First-principles data

Formula; Symmetry; Method; Result
RuNb; Cmcm; r²SCAN; "density of electronic states g(E) within roughly 0.2 eV on either side of the Fermi level 0.695 states/eV per atom; mean magnitude of the group velocity on the Fermi surface 4.275 10⁵ m/s; direction-averaged Drude plasma frequency 5.123 eV; ρ × λ (directional average) 9.566 10⁻¹⁶ Ω m²"
SiGeS2Se2; P-3m1; r2SCAN+rVV10; "density of electronic states g(E) within roughly 0.2 eV on either side of the Fermi level 0.131 states/eV per atom; Voigt–Reuss–Hill shear modulus 22.89 GPa; E_Hill 57.84 GPa; elastic stiffness c11 152.0 GPa; elastic stiffness c12 55.27 GPa; elastic stiffness c13 9.75 GPa"